Simulation summary

compound & space group & experiment & functional & result \\
\hline
Ca₂P₂S₆ & R3̄ & - & r2SCAN+rVV10 & volume per atom 23.6 A^3/atom \\
NaCuI₂Br₆ & P1̄ & - & r2SCAN+rVV10 & electron mass 7° off the [101̄] direction 0.70 mₑ; electron effective mass at 8° from the normal to the ac plane 4.5 mₑ; electron mass 18° off the [101] direction 26 mₑ \\
Mg₂SBr₂ & P3̄m1 & - & HSE06 hybrid DFT & computed Eg (direct) 5.22 eV; computed Eg (with SOC) 4.88 eV \\
C₁₀H₉ClN₄S & P1̄ & - & r2SCAN+rVV10 & sulfur electric field gradient (Vzz) 22.6 ×10²¹ V/m²; EFG asymmetry parameter η at the S site 0.41; magnitude of CQ(S) 37.9 MHz; S NQR frequency ν_NQR (highest line) 19.5 MHz; chlorine electric field gradient (Vzz) 34.8 ×10²¹ V/m²; EFG asymmetry parameter η at the Cl site 0.16 \\
PtAgAuZn & P4mm & - & r2SCAN meta-GGA & ΔHf -0.27 eV atom⁻¹ \\
ScZrFeCo & P4mm & - & r2SCAN meta-GGA & Sc 3d orbital occupancy per atom 1.9; centre of gravity of the occupied Sc 3d states with respect to the Fermi energy -1.76 eV; Zr 4d orbital occupancy per atom 3.3; centre of gravity of the occupied Zr 4d states with respect to the Fermi energy -2.24 eV; Fe 3d orbital occupancy per atom 7.0; centre of gravity of the occupied Fe 3d states with respect to the Fermi energy -1.48 eV \\
V₄O₉ & Pnma & - & HSE06 hybrid DFT & computed E_gap 0.00 eV \\
TaRuRhGa & I4̄m2 & - & r2SCAN meta-GGA & average Bader volume of Ta 12.7 Å³; average Bader volume of Ru 17.1 Å³; average Bader volume of Rh 16.9 Å³; average Bader volume of Ga 12.1 Å³ \\
Ag₂CrTe₄ & Imma & - & r2SCAN+rVV10 & DOS at the Fermi level (SOC included) 0.50 per eV per atom \\
SrLaAg₁₀ & Pmmm & - & r2SCAN meta-GGA & average Bader volume of Sr 20.3 Å³; average Bader volume of La 24.4 Å³; average Bader volume of Ag 21.2 Å³ \\
Pu₃Br₃F₅ & P6̄2m & - & r2SCAN+rVV10 & unsigned on-site spin magnetic moment (Pu, w/ SOC) 4.53 μ_B; net spin magnetisation including spin-orbit coupling 15.56 μB per formula unit \\
NiScIO₆ & P3̄1c & - & r2SCAN meta-GGA & Neel temperature 26 K; T_ord (mean field) 35 K; Curie–Weiss temperature -33 K; bandwidth of the spin-wave dispersion 9.1 meV; spin-wave velocity vsw (maximum) 5.8 km/s \\
RbBi3S5 & Pnma & - & r2SCAN shifted to the HSE06 gap + SOC & static index of refraction (electronic only) 3.22; high-frequency dielectric constant 10.4; n at 589 nm 4.02; optical anisotropy Δn in the long-wavelength limit 0.191; birefringence (λ = 589 nm) 0.494; photon energy at which the direct absorption coefficient reaches 1 μm⁻¹ 1.68 eV \\
Hf₂NbVGe₂ & Immm & - & r2SCAN meta-GGA & resistivity × MFP, worst axis 21.6 ×10⁻¹⁶ Ω m² \\
AuCl & P4₂/ncm & AuCl (I41/amd): formation enthalpy = -34.7 kJ/mol (298.15 K) & r2SCAN+rVV10 & ΔHf -0.30 eV atom⁻¹ \\
KNi(SO₄)F & Pna2₁ & - & HSE06 hybrid DFT & largest unsigned sphere-projected magnetic moment among nickel sites 1.74 μ_B \\
C₇H₁₀Cl₃NO₄ & P3₁ & - & r2SCAN + SOC & spin splitting of the valence band 1 meV; energy separation of the spin-split conduction bands 2 meV \\
ErZnGa & P63/mmc & - & r2SCAN meta-GGA & DOS at EF 0.37 per eV per atom \\
K2ZnPt2O6 & C2/m & - & r2SCAN meta-GGA & magnitude of CQ(Zn) 13.8 MHz; Zn NQR frequency ν_NQR (highest line) 4.14 MHz \\
Cs₂CdI₃Br & Immm & - & r2SCAN+rVV10 & volume per atom 44.0 A^3/atom \\
GeSbTe & Pnna & - & r2SCAN+rVV10 shifted to the HSE06 gap & n (E ∥ a, λ = 589 nm) 4.12; refractive index along the b axis at 589 nm 4.26; refractive index n in the crystallographic c direction at λ = 589 nm 4.11 \\
C₁₅H₁₃ClI₂N₂O₃ & P1̄ & - & r2SCAN+rVV10 & energy above the hull (EAH) 311 meV per atom; cohesive energy Ec 4.82 eV atom⁻¹; ρ_calc 2.22 g/cm3; formation energy E_f calculated with spin–orbit coupling (SOC) -0.141 eV atom⁻¹ \\
RbCrW₂O₈ & P3̄m1 & - & r2SCAN+U & volume per atom 17.4 A^3/atom \\
Na₃Ca₂AuO₆ & C2/m & - & r2SCAN meta-GGA & Au–O nearest-neighbor distance 2.05 Å; Ca–O nearest-neighbor distance 2.32 Å; Na–O nearest-neighbor distance 2.34 Å \\